Computed values

HSEsol+SOC run on Nb2C [Pnma], Pb substituting for Nb (site 2 of 2), 1 in 16 finished: DOS near EF (about ±0.4 eV) = 0.274 states/eV per atom
GGA-PBEsol run on Pt2Al3(11-20) surface [P-3m1, No. 164], thickness t = 8.4 Å finished: work function φ = 4.83 eV
HSE run on Mg4GaSn5(110) surface [P4/mmm, No. 123], thickness t = 7.1 Å finished: work function φ = 4.04 eV
r²SCAN run on Mg3HfAu4 [P4/mmm, No. 123] finished: DOS near EF (about ±0.2 eV) = 0.438 states/eV per atom
r2SCAN+rVV10 run on MgSc3In2(110) surface [P4/mmm, No. 123], thickness t = 5.0 Å finished: work function φ = 4.12 eV
HSE run on Ni2GaSi [P4/mmm], (110) surface, 3.9 Å film finished: DOS near EF (about ±0.2 eV) = 0.295 states/eV per atom
rev-vdW-DF2 run on Sc2ZrZn [P4/mmm, No. 123] finished: DOS near EF (about ±0.4 eV) = 1.087 states/eV per atom
HSE run on CdHgZn3Te5 [R3m], (11-20) surface, 8.8 Å film finished: calculated smallest direct gap = 2.104 eV
rev-vdW-DF2 run on NbV2Ga2 [C2/m], neutral Nb vacancy, 30-atom cell finished: DOS near EF (about ±0.4 eV) = 0.811 states/eV per atom
r²SCAN run on KMgZn3Bi3 [R3m, No. 160] finished: density ρ = 6.277 g/cc, average nearest-neighbour interatomic distance = 2.870 Å, cell length a = 4.610 Å, cell parameter along the c axis = 38.23 Å, mean interatomic distance between magnesium and its 4 nearest neighbouring atoms = 2.911 Å, mean interatomic distance between zinc and its 4 nearest neighbouring atoms = 2.865 Å
r²SCAN run on La3Rh2AgIn3(10-10) surface [P-62m, No. 189], thickness t = 13.1 Å finished: calculated energy gap = 0.00 eV
DFT-LDA run on Pt5PdCu6(001) surface [P2/m, No. 10], thickness t = 19.5 Å finished: DOS near EF (about ±0.2 eV) = 0.975 states/eV per atom
HISS run on SrMg2PtGa, (100) thin film, t ≈ 9 Å, outermost Ga atoms replaced with In finished: calculated energy gap = 0.00 eV
SevenNet-l3i5 (machine-learned potential) run on SrGa6(101) surface [P4/nbm, No. 125], thickness t = 4.8 Å (remark: doubtful: the cells may differ in a second way, such as a distortion that only some of them made, so their differences needn't come from the stated change) finished: γ_surf = 0.37 J m⁻²
vdW-DF3-opt2 run on Sc2HfIr2(11-20) surface [P-3m1, No. 164], thickness t = 4.5 Å finished: DOS near EF (about ±0.2 eV) = 1.026 states/eV per atom
HSE run on CaHBr2 [P-1, No. 2], I(Br) center (site 2 of 2), 1-in-16 replacement finished: calculated widest DOS gap near the Fermi level EF = 6.086 eV, calculated HOMO-LUMO energy gap ΔEHL = 6.086 eV
GGA-PBEsol run on Ag3InP2O8 [C2/m] finished: average electron effective mass = 0.45 mₑ
MACE-MPA-0 (machine-learned potential) run on Mo2FeB2 [P4/mbm], Ga substituting for B, 1 in 12 finished: ΔE_sub = 2.34 eV
WC run on NaAgGa2Se4 [I-4, No. 82] finished: orientationally averaged effective hole mass (harmonic average) = 0.304 mₑ
HLE17 run on Tl2PdHgCl6(010) surface [C2/m, No. 12], thickness t = 10.2 Å finished: E_vac − E_VBM = 7.87 eV
GGA-PBEsol run on Au2In2SnBi [R3m, No. 160] finished: DOS near EF (about ±0.2 eV) = 0.337 states/eV per atom, G_Hill = 14.83 GPa, isotropic Young's modulus in the Voigt–Reuss–Hill (VRH) scheme = 41.68 GPa, elastic stiffness constant C11 = 93.52 GPa, elastic stiffness constant C12 = 60.59 GPa, elastic stiffness constant C13 = 65.53 GPa
r2SCAN+rVV10+SOC run on Pb2CdSn2S5 [R-3m, No. 166] (remark: doubtful: the gap is so narrow that the bands may be inverted) finished: orientationally averaged effective hole mass (harmonic average) = 0.139 mₑ
v2-sregTM run on ordered Zr0.5Ti0.5PtSi(010) surface [Pmc21, No. 26], thickness t = 22.3 Å finished: work function φ = 3.91 eV
r²SCAN run on Au5SiSb [P4/mmm, No. 123], Si(i)⁰ center, 28-atom cell, μi = μi(pure element) (remark: doubtful: it includes the strain energy of another functional's geometry) finished: formation enthalpy = 2.21 eV